DFT results

the gas-phase dissociation Al(SiH3) → Al + SiH3 by B2GP-PLYP-D3(BJ)//ωB97X-D3(BJ) (remark: not checked against measurements) -> D_0 2.38 eV